Computed values

Crystal & Case & Functional & Remark & Initial-state O 1s core-level binding energy shift relative to the O average in the defect-free film [eV] & O 1s BE shift (initial state only, same atom, defective minus pristine) [eV] \\
\hline
amorphous oxide with a metal composition of In:Ga:Zn = 1:1:4 & O atom (bonded to 2 Ga and 1 Zn; 2.97 Å from the defect) at an O vacancy with one H 2.1 Å away (charge -1; as H on metal; the missing O was bonded to 1 Ga and 2 Zn; the metals nearest to the vacant site are Ga at 1.5 Å, Zn at 1.6 Å, Zn at 1.9 Å, Ga at 3.3 Å and Zn at 3.4 Å) & DFT (r2SCAN) & not checked against measurements; a learned potential made the glass; it may ionize in a larger cell; metals trap two of the electrons, and in HSE06 such forms are almost never as stable as charge +1; without the cell's charged background, about 0.2 eV higher per unit of positive charge; with the core hole its sign may differ & -0.13 & -0.27 \\
amorphous oxide with a metal composition of In:Ga:Zn = 2:1:2 & O atom (neighbours Zn at 1.98 Å (which has 4 O), Zn at 2.02 Å (5 O), In at 2.11 Å (6 O), In at 2.22 Å (6 O); 3.86 Å from the defect) at interstitial H (charge -1; as H on metal; nearest metals In at 1.8 Å, Zn at 1.9 Å, Ga at 2.7 Å, Zn at 2.8 Å and In at 3.6 Å) & DFT (r2SCAN) & not checked against measurements; a learned potential made the glass; usually not the lowest form at this charge; includes a lasting rearrangement of the glass; without the cell's charged background, about 0.2 eV higher per unit of positive charge; with the core hole its sign may differ & -0.53 & -0.23 \\
amorphous In-Zn oxide (In:Zn = 1:3) & O atom (bonded to 4 Zn; 2.70 Å from the defect) at interstitial H (charge +1; as a hydroxyl; nearest metals Zn at 2.4 Å, Zn at 2.5 Å, Zn at 2.7 Å, In at 2.8 Å and Zn at 3.0 Å) & DFT (r2SCAN) & not checked against measurements; a learned potential made the glass; without the cell's charged background, about 0.2 eV higher per unit of positive charge; with the core hole its sign may differ & -0.18 & 0.19 \\
amorphous In-Ga-Zn oxide (In:Ga:Zn = 1:2:1) & O atom (bonded to 1 In, 1 Ga and 1 Zn; 3.72 Å from the defect) at interstitial H (charge +1; as a hydroxyl; nearest metals Ga at 2.4 Å, Ga at 2.5 Å, Zn at 2.9 Å, In at 3.1 Å and Ga at 3.2 Å) & DFT (r2SCAN) & not checked against measurements; a learned potential made the glass; without the cell's charged background, about 0.2 eV higher per unit of positive charge; with the core hole its sign may differ & -0.07 & -0.28 \\
amorphous oxide with a metal composition of In:Ga:Zn = 5:1:3 & O atom (bonded to 1 In, 1 Ga and 2 Zn; 2.51 Å from the defect) at an O vacancy holding one H (charge -1; as H on metal; the missing O was bonded to 1 In, 1 Ga and 1 Zn; nearest metals Zn at 1.5 Å, In at 2.1 Å, Ga at 2.5 Å, Zn at 3.3 Å and Zn at 3.4 Å) & DFT (r2SCAN) & not checked against measurements; a learned potential made the glass; it may ionize in a larger cell; metals trap two of the electrons, and in HSE06 such forms are almost never as stable as charge +1; without the cell's charged background, about 0.2 eV higher per unit of positive charge; with the core hole its sign may differ & -0.41 & -0.22 \\
gallium zinc oxide (amorphous, 2 Ga per 1 Zn) & O atom (bonded to 1 Ga and 2 Zn; 3.42 Å from the defect) at an O vacancy (charge +2; the missing O was bonded to 2 Ga and 1 Zn; nearest metals Zn at 1.9 Å, Ga at 2.5 Å, Ga at 2.8 Å, Ga at 2.8 Å and Ga at 3.2 Å) & DFT (r2SCAN) & not checked against measurements; a learned potential made the glass; without the cell's charged background, about 0.2 eV higher per unit of positive charge; with the core hole its sign may differ & -0.34 & 0.00 \\
gallium zinc oxide (amorphous, 1 Ga per 5 Zn) & O atom (bonded to 4 Zn; 3.51 Å from the defect) at interstitial H (charge -1; as a hydroxyl; nearest metals Ga at 2.2 Å, Ga at 2.5 Å, Zn at 2.6 Å, Zn at 2.6 Å and Zn at 2.9 Å) & DFT (r2SCAN) & not checked against measurements; a learned potential made the glass; it may ionize in a larger cell; metals trap two of the electrons, and in HSE06 such forms are almost never as stable as charge +1; without the cell's charged background, about 0.2 eV higher per unit of positive charge; with the core hole its sign may differ & -0.28 & 0.02 \\
indium gallium oxide (amorphous, 1 In per 5 Ga) & O atom (bonded to 1 In and 2 Ga; 3.73 Å from the defect) at interstitial H (charge +1; as a hydroxyl; nearest metals Ga at 2.4 Å, Ga at 2.6 Å, Ga at 2.9 Å, Ga at 2.9 Å and In at 3.1 Å) & DFT (r2SCAN) & not checked against measurements; a learned potential made the glass; includes a lasting rearrangement of the glass; without the cell's charged background, about 0.2 eV higher per unit of positive charge; with the core hole its sign may differ & -0.37 & 0.09 \\
amorphous In-Ga oxide (In:Ga = 1:2) & O atom (bonded to 1 In and 2 Ga; 3.63 Å from the defect) at interstitial H (charge +1; as a hydroxyl; nearest metals Ga at 2.3 Å, Ga at 2.4 Å, In at 2.5 Å, Ga at 3.0 Å and In at 3.0 Å) & DFT (r2SCAN) & not checked against measurements; a learned potential made the glass; without the cell's charged background, about 0.2 eV higher per unit of positive charge; with the core hole its sign may differ & 0.07 & 0.09 \\
indium zinc oxide (amorphous, 5 In per 1 Zn) & O atom (bonded to 4 In; 3.05 Å from the defect) at an O vacancy holding two H (charge 0; as two H on metals; the missing O was bonded to 3 In; nearest metals In at 1.8 Å, In at 2.3 Å, In at 2.4 Å, In at 3.1 Å and In at 3.3 Å) & DFT (r2SCAN) & not checked against measurements; a learned potential made the glass; with the core hole its sign may differ & 0.26 & 0.24 \\
amorphous Ga-Zn oxide (Ga:Zn = 1:1) & O atom (bonded to 1 Ga and 2 Zn; 3.49 Å from the defect) at an O vacancy (charge +2; the missing O was bonded to 2 Ga and 1 Zn; nearest metals Ga at 3.0 Å, Zn at 3.0 Å, Ga at 3.0 Å, Ga at 3.0 Å and Ga at 3.7 Å) & DFT (r2SCAN) & not checked against measurements; a learned potential made the glass; includes a lasting rearrangement of the glass; without the cell's charged background, about 0.2 eV higher per unit of positive charge; with the core hole its sign may differ & -0.47 & 0.14 \\
amorphous oxide with a metal composition of In:Ga:Zn = 2:1:1 & O atom (bonded to 1 In, 1 Ga and 1 Zn; to 1 In, 1 Ga and 2 Zn without the defect; 2.63 Å from the defect) at an O vacancy (charge +2; the missing O was bonded to 3 In and 1 Zn; nearest metals In at 2.2 Å, In at 2.4 Å, In at 2.4 Å, Zn at 2.9 Å and Ga at 3.5 Å) & DFT (r2SCAN) & not checked against measurements; a learned potential made the glass; includes a lasting rearrangement of the glass; without the cell's charged background, about 0.2 eV higher per unit of positive charge; with the core hole its sign may differ & -0.04 & -0.07 \\
amorphous In-Ga-Zn oxide (In:Ga:Zn = 1:4:1) & O atom (bonded to 1 In and 2 Ga; 2.78 Å from the defect) at an O vacancy (charge +2; the missing O was bonded to 1 In and 2 Ga; nearest metals Ga at 2.1 Å, In at 2.1 Å, Ga at 2.6 Å, Ga at 3.0 Å and In at 3.5 Å) & DFT (r2SCAN) & not checked against measurements; a learned potential made the glass; without the cell's charged background, about 0.2 eV higher per unit of positive charge; with the core hole its sign may differ & 0.13 & 0.31 \\
amorphous In-Ga-Zn oxide (In:Ga:Zn = 3:2:1) & O atom (bonded to 2 In and 1 Zn; to 3 In and 1 Zn without the defect; 3.74 Å from the defect) at an O vacancy (charge 0; the missing O was bonded to 1 In, 1 Ga and 1 Zn; nearest metals In at 1.8 Å, Ga at 2.5 Å, Zn at 2.6 Å, Zn at 2.7 Å and In at 3.3 Å) & DFT (r2SCAN) & not checked against measurements; a learned potential made the glass; it may ionize in a larger cell; with the core hole its sign may differ & -0.53 & -0.35 \\
amorphous In-Ga-Zn oxide (In:Ga:Zn = 5:1:6) & O atom (bonded to 1 In, 1 Ga and 1 Zn; 3.70 Å from the defect) at interstitial H (charge -1; as a hydroxyl; nearest metals Zn at 2.3 Å, Zn at 2.4 Å, Zn at 2.5 Å, In at 2.9 Å and Zn at 2.9 Å) & DFT (r2SCAN) & not checked against measurements; a learned potential made the glass; it may ionize in a larger cell; metals trap two of the electrons, and in HSE06 such forms are almost never as stable as charge +1; includes a lasting rearrangement of the glass; without the cell's charged background, about 0.2 eV higher per unit of positive charge; with the core hole its sign may differ & 0.33 & -0.11 \\
amorphous In-Ga-Zn oxide (In:Ga:Zn = 4:1:1) & O atom (bonded to 2 In and 1 Ga; 3.09 Å from the defect) at an O vacancy (charge +2; the missing O was bonded to 2 In and 1 Zn; nearest metals In at 2.3 Å, Zn at 2.4 Å, In at 2.6 Å, Zn at 2.9 Å and In at 3.1 Å) & DFT (r2SCAN) & not checked against measurements; a learned potential made the glass; without the cell's charged background, about 0.2 eV higher per unit of positive charge; with the core hole its sign may differ & 0.20 & 0.27 \\
am-Ga$_2$O$_3$ & O atom (bonded to 2 Ga; 3.98 Å from the defect) at an O vacancy with one H 3.0 Å away (charge -1; as H on metal; the missing O was bonded to 3 Ga; the metals nearest to the vacant site are Ga at 1.5 Å, Ga at 1.8 Å, Ga at 2.3 Å, Ga at 3.2 Å and Ga at 3.5 Å) & DFT (r2SCAN) & not checked against measurements; a learned potential made the glass; metals trap two of the electrons; without the cell's charged background, about 0.2 eV higher per unit of positive charge; with the core hole its sign may differ & -1.08 & 0.01 \\
low-density non-crystalline InGaZnO$_4$ (mass density 5.53 g/cm³) & O atom (bonded to 1 Ga and 3 Zn; 2.66 Å from the defect) at interstitial H (charge +1; as a hydroxyl; nearest metals Ga at 2.3 Å, Zn at 2.4 Å, Zn at 2.5 Å, Zn at 2.5 Å and Ga at 2.9 Å) & DFT (r2SCAN) & not checked against measurements; a learned potential made the glass; without the cell's charged background, about 0.2 eV higher per unit of positive charge; with the core hole its sign may differ & -0.67 & 0.05 \\
am-In$_2$O$_3$ & O atom (bonded to 4 In; 2.75 Å from the defect) at interstitial H (charge -1; as H on metal; nearest metals In at 1.9 Å, In at 2.1 Å, In at 2.9 Å, In at 3.3 Å and In at 3.4 Å) & DFT (r2SCAN) & not checked against measurements; a learned potential made the glass; usually not the lowest form at this charge; without the cell's charged background, about 0.2 eV higher per unit of positive charge; with the core hole its sign may differ & 0.70 & 0.15 \\
gallium zinc oxide (amorphous, 5 Ga per 1 Zn) & O atom (bonded to 2 Ga and 1 Zn; 3.07 Å from the defect) at interstitial H (charge -1; as a hydroxyl; nearest metals Ga at 2.4 Å, Ga at 2.5 Å, Ga at 2.5 Å, Ga at 2.7 Å and Ga at 2.9 Å) & DFT (r2SCAN) & not checked against measurements; a learned potential made the glass; metals trap two of the electrons; includes a lasting rearrangement of the glass; without the cell's charged background, about 0.2 eV higher per unit of positive charge; with the core hole its sign may differ & 0.14 & -0.31 \\
amorphous In-Ga oxide (In:Ga = 2:1) & O atom (bonded to 2 In and 1 Ga; 2.60 Å from the defect) at an O vacancy holding one H (charge -1; as H on metal; the missing O was bonded to 2 In and 2 Ga; nearest metals In at 1.9 Å, Ga at 1.9 Å, Ga at 2.1 Å, In at 2.6 Å and Ga at 3.5 Å) & DFT (r2SCAN) & not checked against measurements; a learned potential made the glass; metals trap two of the electrons, and in HSE06 such forms are almost never as stable as charge +1; without the cell's charged background, about 0.2 eV higher per unit of positive charge; with the core hole its sign may differ & 0.02 & 0.01 \\
indium gallium oxide (amorphous, 3 In per 1 Ga) & O atom (bonded to 3 In and 1 Ga; to 2 In and 2 Ga without the defect; 3.52 Å from the defect) at an O vacancy holding one H (charge -1; as H on metal; the missing O was bonded to 2 In and 2 Ga; nearest metals Ga at 1.8 Å, In at 2.3 Å, In at 2.6 Å, Ga at 3.4 Å and Ga at 3.5 Å) & DFT (r2SCAN) & not checked against measurements; a learned potential made the glass; the structure isn't a minimum in HSE06; it may ionize in a larger cell; metals trap two of the electrons, and in HSE06 such forms are almost never as stable as charge +1; includes a lasting rearrangement of the glass; without the cell's charged background, about 0.2 eV higher per unit of positive charge; with the core hole its sign may differ & -0.10 & -0.35 \\
amorphous oxide with a metal composition of In:Ga:Zn = 2:1:3 & O atom (bonded to 1 In and 3 Zn; 3.43 Å from the defect) at an O vacancy holding one H (charge +1; as H on metal; the missing O was bonded to 3 In and 1 Zn; nearest metals In at 2.0 Å, Zn at 2.3 Å, In at 2.4 Å, In at 2.5 Å and Zn at 2.8 Å) & DFT (r2SCAN) & not checked against measurements; a learned potential made the glass; without the cell's charged background, about 0.2 eV higher per unit of positive charge; with the core hole its sign may differ & 0.46 & 0.23 \\
amorphous oxide with a metal composition of In:Ga:Zn = 10:1:1 & O atom (bonded to 3 In and 1 Ga; 3.08 Å from the defect) at an O vacancy with one H 2.5 Å away (charge -1; as H on metal; the missing O was bonded to 2 In and 1 Ga; the metals nearest to the vacant site are In at 1.4 Å, Ga at 1.6 Å, In at 2.2 Å, In at 3.2 Å and In at 3.5 Å) & DFT (r2SCAN) & not checked against measurements; a learned potential made the glass; metals trap two of the electrons, and in HSE06 such forms are almost never as stable as charge +1; without the cell's charged background, about 0.2 eV higher per unit of positive charge; with the core hole its sign may differ & 0.24 & 0.11 \\